DFT results

At the vdW-DF3-opt1 level, KNa3C4N4 in No. 42 shows a volume of 16.8 Å³/atom.
According to DFT-r2SCAN, ordered InP0.2Sb0.8 in No. 82 has a lowest optical phonon at the zone centre (negative if imaginary) of 51.27 cm⁻¹.
According to DFT-r2SCAN, RbHS in No. 11 has a density of 2.469 g/cm³, a mean distance to the nearest neighbour of 1.920 Å, a lattice constant a of 4.588 Å, a lattice constant b of 5.141 Å, a lattice constant c of 6.899 Å and a β of the conventional cell of 101.5 °.
According to PET-OMAD-S (machine-learned potential), ScRh3B2 in P6/mmm has an elastic constant C44 of 109.5 GPa, a Poisson's ratio (Hill average) of 0.312, a longitudinal speed of sound in a polycrystal of 6.478 km/s, a transverse speed of sound in a polycrystal of 3.388 km/s and an elastic Debye temperature of 488.3 K.
According to DFT-PBEsol, GaBP2 in No. 115 has a volume of 15.5 Å³/atom.
At the DFT-PBEsol level, δ-Al3Ni2 shows a calculated band gap of 0.00 eV.
According to evGW0@PBEsol, ordered AlAs0.2Sb0.8 in No. 82 (at 1 GPa) has a calculated smallest direct gap of 2.111 eV.
At the MACE-MPA-0 (machine-learned potential) level, ZrTiGe in No. 129 shows a volume of 18.1 Å³/atom.
According to DFT-r2SCAN, Y3IrZn2Al3 in No. 189 has a density of 6.181 g/cm³, a mean distance to the nearest neighbour of 2.761 Å, a lattice constant a of 7.042 Å, a lattice constant c of 4.195 Å and a mean distance from the Zn site to its 9 nearest neighbours of 2.922 Å.
According to DFT-HSE06, chalcopyrite CuGaSe2 has a calculated band gap of 1.38 eV. Measurements on CuGaSe2 (I-42d) find a band gap of 1.71 eV (chalcopyrite).
At the DFT-r2SCAN level, TlIn4I5 in Immm (remark: doubtful) shows a hole mass (harmonic mean over directions) of 0.305 m_e.
According to DFT-r2SCAN, Ba2LaTaO6 in C2/m (at 2.5 GPa) has a lowest optical phonon at the zone centre (negative if imaginary) of 67.12 cm⁻¹.
According to DFT-HSE06, CaCo2SiGe in No. 107 has a calculated band gap of 0.00 eV.
At the PBEsol+D3(BJ)-ATM level, MgSnF6 in No. 225 shows a volume of 15.3 Å³/atom.
At the HSE06+D3(BJ) level, NbWSSe3 in No. 156 (-1.6% biaxial strain in the (0001) plane) shows a volume of 18.5 Å³/atom.
At the DFT-r2SCAN level, Na2HfBrI5 in No. 107 shows a volume of 45.7 Å³/atom.